First-principles data

Q: What does GGA-PBEsol give for Zr diffusion in Ru (bulk) (remark: the same calculation in r2SCAN missed its lab check)?
A: The energy of substitutional Zr above the most favourable Zr configuration there is 0.00 eV and the substitutional zirconium–ruthenium vacancy pair energy relative to the most stable zirconium state there is 2.60 eV.